DFT results

Formula, Space group, System, Method, Theoretical minimum direct energy gap [eV]
ZnCd2MgS4, P3m1, "+1.6% uniaxial strain along [11-20], other dimensions held", mBJ, 2.870